Simulation summary

EtOH adsorbed on α-cristobalite SiO2(101) with 4.9 Si-H per nm², coverage 0.61 per nm², intact by r2SCAN+rVV10 => shortest H···acceptor distance in an O-H···O hydrogen bond from the adsorbate 2.21 angstrom